{"compound": "Mo₃Cu", "space_group": "Pm3̄n, #223", "system": "keeping the Mo₃Pt lattice", "method": "r2SCAN meta-GGA", "nearest-neighbor distance averaged over all atoms [Å]": 2.569, "mean distance d_avg of the 12 nearest atoms from the Cu site [Å]": 2.789}
{"compound": "Zn₇CuO₈", "space_group": "P4/mmm, #123", "system": "+2% biaxial strain in (110), no Poisson relaxation", "method": "r2SCAN meta-GGA", "nearest-neighbor distance averaged over all atoms [Å]": 2.147, "minimum first-shell coordination distance d_min of Cu [Å]": 2.134, "maximum first-shell bond length around copper [Å]": 2.158}
{"compound": "Sr₂Hf₂ZrO₈", "space_group": "C2/m, #12", "system": "keeping the Ba₂Hf₂ZrO₈ lattice", "method": "r2SCAN meta-GGA", "nearest-neighbor distance averaged over all atoms [Å]": 2.155, "mean distance d_avg of the 6 nearest atoms from the Sr site [Å]": 2.653}
{"compound": "rhombohedral perovskite LaCuO₃", "system": "+1% biaxial strain in (0001), no Poisson relaxation", "method": "r2SCAN meta-GGA", "nearest-neighbor distance averaged over all atoms [Å]": 2.067, "minimum first-shell coordination distance d_min of La [Å]": 2.475, "maximum first-shell bond length around lanthanum [Å]": 2.734}
{"compound": "6H-SiC", "space_group": "P63mc", "system": "+5.4% shear strain between [11-20] and [1-100]", "method": "HSE06 hybrid DFT", "nearest-neighbor distance averaged over all atoms [Å]": 1.864, "minimum first-shell coordination distance d_min of Si [Å]": 1.863, "maximum first-shell bond length around silicon [Å]": 1.902}
{"compound": "ZrSn3S7Te", "space_group": "P3m1", "system": "on the lattice of TiSn3S7Te", "method": "r2SCAN+rVV10", "nearest-neighbor distance averaged over all atoms [Å]": 2.592, "mean distance d_avg of the 6 nearest atoms from the Zr site [Å]": 2.561}
{"compound": "FePd₆Ni₂", "space_group": "Fmmm, #69", "system": "+2.4% biaxial strain in (001), no Poisson relaxation", "method": "DFT (PBEsol)", "nearest-neighbor distance averaged over all atoms [Å]": 2.603, "minimum first-shell coordination distance d_min of Pd [Å]": 2.600, "maximum first-shell bond length around palladium [Å]": 2.863}
{"compound": "In₃Al₂As₂Sb₃", "space_group": "R3m, #160", "system": "-3% biaxial strain in (0001), no Poisson relaxation", "method": "r2SCAN meta-GGA", "nearest-neighbor distance averaged over all atoms [Å]": 2.611, "minimum first-shell coordination distance d_min of Sb [Å]": 2.630, "maximum first-shell bond length around antimony [Å]": 2.763}
{"compound": "CaSn₄Se₅", "space_group": "R3̄m, #166", "system": "+2.4% shear, axes [0001] and [112̄0]", "method": "HSE06 hybrid DFT", "nearest-neighbor distance averaged over all atoms [Å]": 2.971, "minimum first-shell coordination distance d_min of Ca [Å]": 2.951, "maximum first-shell bond length around calcium [Å]": 3.021}
{"compound": "Ir₃GaGe₂", "space_group": "P6/mmm, #191", "system": "keeping the Co₃GaGe₂ lattice", "method": "DFT (PBEsol)", "nearest-neighbor distance averaged over all atoms [Å]": 2.390, "mean distance d_avg of the 10 nearest atoms from the Ir site [Å]": 2.436}
{"compound": "MgMnRu2", "space_group": "R-3m", "system": "+3% biaxial strain in the (0001) plane, other dimensions held", "method": "DFT (PBEsol)", "nearest-neighbor distance averaged over all atoms [Å]": 2.570, "minimum first-shell coordination distance d_min of Mg [Å]": 2.606, "maximum first-shell bond length around magnesium [Å]": 2.651}
{"compound": "zirconium dodecaboride", "space_group": "Fm3̄m, #225", "system": "+2% biaxial strain in (001), no Poisson relaxation", "method": "r2SCAN meta-GGA", "nearest-neighbor distance averaged over all atoms [Å]": 1.785, "minimum first-shell coordination distance d_min of Zr [Å]": 2.755, "maximum first-shell bond length around zirconium [Å]": 2.799}
{"compound": "TiPtS₄", "space_group": "P3̄m1, #164", "system": "keeping the SnPtS₄ lattice", "method": "HSE06+D3", "nearest-neighbor distance averaged over all atoms [Å]": 2.420, "mean distance d_avg of the 6 nearest atoms from the Ti site [Å]": 2.456}
{"compound": "Ag₆GeSO₈", "space_group": "I4₁/amd, #141", "system": "+1.5% shear, axes [100] and [001]", "method": "r2SCAN meta-GGA", "nearest-neighbor distance averaged over all atoms [Å]": 1.860, "minimum first-shell coordination distance d_min of S [Å]": 1.481, "maximum first-shell bond length around sulfur [Å]": 1.483}
{"compound": "NaScSSe", "space_group": "R3m", "system": "on the lattice of NaYSSe", "method": "DFT (PBEsol)", "nearest-neighbor distance averaged over all atoms [Å]": 2.772, "mean distance d_avg of the 6 nearest atoms from the Sc site [Å]": 2.710}
{"compound": "GaB₃N₂As₂", "space_group": "P6̄m2, #187", "system": "keeping the AlB₃N₂As₂ lattice", "method": "rev-vdW-DF2", "nearest-neighbor distance averaged over all atoms [Å]": 2.026, "mean distance d_avg of the 5 nearest atoms from the Ga site [Å]": 2.240}
{"compound": "SrRhNiBiSb", "space_group": "P4/nmm", "system": "+6.75% shear strain between [100] and [001]", "method": "r2SCAN meta-GGA", "nearest-neighbor distance averaged over all atoms [Å]": 2.709, "minimum first-shell coordination distance d_min of Bi [Å]": 2.652, "maximum first-shell bond length around bismuth [Å]": 2.736}
{"compound": "Ga2Al4P3Sb3", "space_group": "P-4m2", "system": "-3.6% biaxial strain in the (001) plane, other dimensions held", "method": "HSE06 hybrid DFT", "nearest-neighbor distance averaged over all atoms [Å]": 2.409, "minimum first-shell coordination distance d_min of Ga [Å]": 2.365, "maximum first-shell bond length around gallium [Å]": 2.547}
{"compound": "W₂MoS₄Te₂", "space_group": "Cm, #8", "system": "ε = +2% along [010], all other strain components zero", "method": "r2SCAN+D3(BJ)", "nearest-neighbor distance averaged over all atoms [Å]": 2.473, "minimum first-shell coordination distance d_min of Te [Å]": 2.698, "maximum first-shell bond length around tellurium [Å]": 2.718}
{"compound": "BaGa₂Se₄", "space_group": "Cccm, #66", "system": "+2.25% biaxial strain in (010), no Poisson relaxation", "method": "r2SCAN meta-GGA", "nearest-neighbor distance averaged over all atoms [Å]": 2.575, "minimum first-shell coordination distance d_min of Ba [Å]": 3.452, "maximum first-shell bond length around barium [Å]": 3.456}
{"compound": "ScCl3", "space_group": "Pmmn", "system": "on the lattice of YCl3", "method": "HSE06+D3", "nearest-neighbor distance averaged over all atoms [Å]": 2.565, "mean distance d_avg of the 6 nearest atoms from the Sc site [Å]": 2.567}
{"compound": "Zn3CdPb4As6Sb2", "space_group": "P1", "system": "on the lattice of Zn3CdSn4As6Sb2", "method": "r2SCAN meta-GGA", "nearest-neighbor distance averaged over all atoms [Å]": 2.523, "mean distance d_avg of the 4 nearest atoms from the Pb site [Å]": 2.735}
{"compound": "SrSc₂ZrO₆", "space_group": "P4/mmm, #123", "system": "keeping the SrAl₂ZrO₆ lattice", "method": "DFT (PBEsol)", "nearest-neighbor distance averaged over all atoms [Å]": 1.984, "mean distance d_avg of the 6 nearest atoms from the Sc site [Å]": 1.866}
{"compound": "SrCaCd₄Al₄N₈", "space_group": "P1, #1", "system": "keeping the SrCaMg₄Al₄N₈ lattice", "method": "DFT (PBEsol)", "nearest-neighbor distance averaged over all atoms [Å]": 1.975, "mean distance d_avg of the 4 nearest atoms from the Cd site [Å]": 2.220}